compound & space group & system & functional & remark & surface energy [J/m²] \\
\hline
orthorhombic Ta$_2$Ni$_5$(010) & Ibam, No. 72 & film thickness 10.9 Å & DFT (PBEsol) & - & 2.7 \\
rhombohedral FrKI$_2$(10$\bar{1}$0) & R$\bar{3}$m, No. 166 & film thickness 9.0 Å & PET-MAD-S 1.6 (machine-learned potential) & - & 0.2 \\
monoclinic Li$_3$SbNi$_2$O$_6$(010) & C2/m, No. 12 & film thickness 8.9 Å & DFT (PBEsol) & - & 1.2 \\
monoclinic Ga$_3$Al$_2$As$_3$Sb$_2$(010) & Cm, No. 8 & film thickness 6.2 Å & HSE06 hybrid DFT & - & 0.7 \\
trigonal Sc$_2$C(10$\bar{1}$0) & P$\bar{3}$m1, No. 164 & film thickness 8.5 Å & DFT (PBEsol) & doubtful: the cells may differ in a second way, such as a distortion that only some of them made, so their differences needn't come from the stated change & 1.7 \\
trigonal Pt$_3$Pd$_2$Cu(10$\bar{1}$0) & P$\bar{3}$m1, No. 164 & film thickness 9.4 Å & r2SCAN meta-GGA & - & 1.9 \\
orthorhombic Co$_3$Ni(100) & Pmmn, No. 59 & film thickness 11.9 Å & DFT (PBEsol) & - & 2.5 \\
tetragonal K$_2$UO$_4$(001) & I4/mmm, No. 139 & film thickness 13.2 Å & PBEsol+SOC & doubtful: it includes the strain energy of another functional's geometry & 0.2 \\
cubic Pt$_3$O$_4$(111) & Pm$\bar{3}$n, No. 223 & film thickness 6.4 Å & DFT (PBEsol) & - & 1.6 \\
orthorhombic LiCaBi(100) & Pnma, No. 62 & film thickness 7.7 Å & HSE06 hybrid DFT & - & 0.8 \\
CaPdAgSi2 & I-4m2 & (100) surface, 4.2 Å film & r2SCAN+D3(BJ) & - & 1.3 \\
orthorhombic La$_3$Pt$_3$P$_2$(110) & Cmcm, No. 63 & film thickness 7.8 Å & HSE06 hybrid DFT & doubtful: it includes the strain energy of another functional's geometry & 1.3 \\
tetragonal ZrAg$_4$(110) & I4/m, No. 87 & film thickness 13.9 Å & DFT (PBEsol) & - & 1.4 \\
MgCu3Zn2 & P63/mmc & (10-10) surface, 10.8 Å film & r2SCAN meta-GGA & - & 1.6 \\
tetragonal Mg$_2$CdN$_2$(110) & I4/mmm, No. 139 & film thickness 6.6 Å & vdW-DF3-opt1 & doubtful: it includes the strain energy of another functional's geometry & 0.7 \\
monoclinic NaRuBi$_2$O$_6$(001) & P2$_1$/c, No. 14 & film thickness 4.0 Å & SevenNet-l3i5 (machine-learned potential) & not the ground state & 0.6 \\
orthorhombic Ba$_2$AuCu(010) & Amm2, No. 38 & film thickness 9.1 Å & PET-OMat-S (machine-learned potential) & - & 0.4 \\
trigonal InB$_2$P$_2$As(11$\bar{2}$0) & P3m1, No. 156 & film thickness 5.2 Å & SCAN+rVV10 & doubtful: it includes the strain energy of another functional's geometry & 0.7 \\
tetragonal Hf$_4$NbN$_4$(001) & I4/m, No. 87 & film thickness 6.8 Å & MACE-MPA-0 (machine-learned potential) & - & 1.6 \\
MgPb2SSe2 & Imm2 & (010) surface, 5.9 Å film & PET-OMat-S (machine-learned potential) & - & 0.1 \\
monoclinic Pd$_2$Au$_8$Ag(110) & C2/m, No. 12 & film thickness 7.8 Å & DFT (PBEsol) & - & 1.4 \\
orthorhombic U$_2$CrN$_3$(010) & Immm, No. 71 & film thickness 7.4 Å & MACE-MPA-0 (machine-learned potential) & - & 2.0 \\
orthorhombic Hf$_2$ZrTiN$_2$(010) & Amm2, No. 38 & film thickness 7.5 Å & r2SCAN meta-GGA & - & 2.4 \\
orthorhombic Pb$_2$CdS$_3$(001) & Cmcm, No. 63 & film thickness 5.8 Å & DFT (PBEsol) & - & 0.2 \\
YCuO3 & Pbcm & (010) surface, 18.2 Å film & DFT (PBEsol) & - & 1.1 \\
hexagonal Ca$_3$PdGa$_3$Ge$_2$(10$\bar{1}$0) & P$\bar{6}$2m, No. 189 & film thickness 6.0 Å & r2SCAN meta-GGA & - & 1.1 \\
hexagonal TiGe$_2$(11$\bar{2}$0) & P6$_2$22, No. 180 & film thickness 10.6 Å & r2SCAN meta-GGA & - & 1.5 \\
InAl4As4Sb & R3m & (11-20) surface, 6.2 Å film & HSE06 hybrid DFT & - & 0.7 \\
trigonal LaLuO$_3$(11$\bar{2}$0) & P3m1, No. 156 & film thickness 5.6 Å & AM05 & doubtful: it includes the strain energy of another functional's geometry & 1.3 \\
tetragonal Al$_2$PAs(110) & I$\bar{4}$2d, No. 122 & film thickness 9.8 Å & r2SCAN meta-GGA & - & 0.9 \\
cubic V$_4$CuTe$_8$(001) & F$\bar{4}$3m, No. 216 & film thickness 16.1 Å & r2SCAN meta-GGA & - & 0.4 \\
MgRhCuSn & F-43m & (110) surface, 8.9 Å film & vdW-DF-cx & doubtful: it includes the strain energy of another functional's geometry & 1.3 \\